compound; space group; functional; result
NbCoIrGa; I-4m2; r2SCAN meta-GGA; "avg. Bader charge (Nb) 1.35 e; avg. Bader charge (Co) -0.23 e; avg. Bader charge (Ir) -1.39 e; avg. Bader charge (Ga) 0.27 e"
NiTl2Cl5; P4/mmm; r²SCAN+U+rVV10; "avg. Bader charge (Tl) 0.79 e; avg. Bader charge (Ni) 1.16 e; avg. Bader charge (Cl) -0.55 e"
ordered Sr0.5Ca0.5Ga2; Immm; r2SCAN meta-GGA; "avg. Bader charge (Sr) 1.37 e; avg. Bader charge (Ca) 1.42 e; avg. Bader charge (Ga) -0.70 e"
C16H15ClN2O2S; P-1; r²SCAN+rVV10; "avg. Bader charge (C) 0.16 e; avg. Bader charge (H) 0.16 e; avg. Bader charge (O) -1.24 e; avg. Bader charge (N) -1.32 e; avg. Bader charge (S) 0.34 e; avg. Bader charge (Cl) -0.25 e"
K2Fr2OI2; I4/mmm; r²SCAN+rVV10; "avg. Bader charge (Fr) 0.77 e; avg. Bader charge (K) 0.80 e; avg. Bader charge (O) -1.50 e; avg. Bader charge (I) -0.81 e"
Ag2Mg; I4/mmm; r2SCAN meta-GGA; "avg. Bader charge (Mg) 1.57 e; avg. Bader charge (Ag) -0.78 e"
Cr5Mo3; Cmmm; r2SCAN meta-GGA; "avg. Bader charge (Mo) -0.30 e; avg. Bader charge (Cr) 0.18 e"
Bi3Sn3Zr10; P-62m; r2SCAN meta-GGA; "avg. Bader charge (Zr) 1.01 e; avg. Bader charge (Sn) -1.74 e; avg. Bader charge (Bi) -1.61 e"
Pt6Ni2Mo; C2/m; r2SCAN meta-GGA; "avg. Bader charge (Mo) 1.21 e; avg. Bader charge (Ni) 0.27 e; avg. Bader charge (Pt) -0.29 e"
NiEuGe; P21/c; r2SCAN meta-GGA; "avg. Bader charge (Eu) 1.29 e; avg. Bader charge (Ni) -0.58 e; avg. Bader charge (Ge) -0.71 e"
V12RhSn3; Pmmm; r2SCAN meta-GGA; "avg. Bader charge (V) 0.47 e; avg. Bader charge (Rh) -1.93 e; avg. Bader charge (Sn) -1.24 e"
Sc6TeSe3S2; C2/m; r2SCAN meta-GGA; "avg. Bader charge (Sc) 1.57 e; avg. Bader charge (Te) -1.37 e; avg. Bader charge (Se) -1.49 e; avg. Bader charge (S) -1.79 e"
RePCl9; P-1; r²SCAN+rVV10; "avg. Bader charge (Re) 1.81 e; avg. Bader charge (P) 2.98 e; avg. Bader charge (Cl) -0.53 e"
Mg2IrIn3; P63/mmc; r2SCAN meta-GGA; "avg. Bader charge (Mg) 1.52 e; avg. Bader charge (Ir) -1.89 e; avg. Bader charge (In) -0.38 e"
Sn3RhNi2Sc3; P-62m; r2SCAN meta-GGA; "avg. Bader charge (Sc) 1.54 e; avg. Bader charge (Ni) -1.14 e; avg. Bader charge (Rh) -1.23 e; avg. Bader charge (Sn) -0.37 e"
Bi2Ag3Sr; C2/m; r²SCAN+rVV10; "avg. Bader charge (Sr) 1.39 e; avg. Bader charge (Ag) -0.16 e; avg. Bader charge (Bi) -0.45 e"
Ga8Ni3Ba3; Immm; r2SCAN meta-GGA; "avg. Bader charge (Ba) 1.17 e; avg. Bader charge (Ni) -0.46 e; avg. Bader charge (Ga) -0.26 e"
AuNb3Ti3; P-1; r2SCAN meta-GGA; "avg. Bader charge (Ti) 0.91 e; avg. Bader charge (Nb) -0.29 e; avg. Bader charge (Au) -1.87 e"
W3V2Ta3; Immm; r2SCAN meta-GGA; "avg. Bader charge (Ta) 0.54 e; avg. Bader charge (V) 0.51 e; avg. Bader charge (W) -0.88 e"
NbSr3N3; P63/m; r2SCAN meta-GGA; "avg. Bader charge (Sr) 1.42 e; avg. Bader charge (Nb) 1.20 e; avg. Bader charge (N) -1.82 e"
Zn4MgCa2Ba; R-3m; r2SCAN meta-GGA; "avg. Bader charge (Ba) 1.16 e; avg. Bader charge (Ca) 1.27 e; avg. Bader charge (Mg) 1.21 e; avg. Bader charge (Zn) -1.23 e"
ScHBr2; P63/mmc; r²SCAN+rVV10; "avg. Bader charge (Sc) 1.84 e; avg. Bader charge (H) -0.59 e; avg. Bader charge (Br) -0.63 e"
BaTi4Se8; R-3m; r²SCAN+rVV10; "avg. Bader charge (Ba) 1.52 e; avg. Bader charge (Ti) 1.68 e; avg. Bader charge (Se) -1.03 e"
CsTaV2O8; P21/m; r2SCAN meta-GGA; "avg. Bader charge (Cs) 0.92 e; avg. Bader charge (Ta) 3.10 e; avg. Bader charge (V) 2.28 e; avg. Bader charge (O) -1.07 e"
CrPtZn2; Fm-3m; r2SCAN meta-GGA; "avg. Bader charge (Cr) 0.79 e; avg. Bader charge (Pt) -1.34 e; avg. Bader charge (Zn) 0.28 e"
C6H16Cl4N4Pt; P21/c; r²SCAN+rVV10; "avg. Bader charge (N) -1.27 e; avg. Bader charge (H) 0.19 e; avg. Bader charge (Pt) 1.21 e; avg. Bader charge (C) 0.44 e; avg. Bader charge (Cl) -0.46 e"
Rb2B2P2O9; P-1; r2SCAN meta-GGA; "avg. Bader charge (Rb) 0.90 e; avg. Bader charge (B) 2.47 e; avg. Bader charge (P) 3.88 e; avg. Bader charge (O) -1.61 e"
MgPt6B3; Cm; r2SCAN meta-GGA; "avg. Bader charge (Mg) 1.67 e; avg. Bader charge (Pt) -0.52 e; avg. Bader charge (B) 0.48 e"
Sn2In3Rh6B2; P-62m; r2SCAN meta-GGA; "avg. Bader charge (Rh) -0.56 e; avg. Bader charge (In) 0.68 e; avg. Bader charge (Sn) 0.56 e; avg. Bader charge (B) 0.08 e"
SnHgEu; P63mc; r2SCAN meta-GGA; "avg. Bader charge (Eu) 1.29 e; avg. Bader charge (Hg) -0.79 e; avg. Bader charge (Sn) -0.50 e"
Co3CuSb12; R-3; r2SCAN meta-GGA; "avg. Bader charge (Co) -0.22 e; avg. Bader charge (Cu) -0.09 e; avg. Bader charge (Sb) 0.06 e"
AlIn2Sc9; P4/mmm; r2SCAN meta-GGA; "avg. Bader charge (In) -2.42 e; avg. Bader charge (Al) -2.40 e"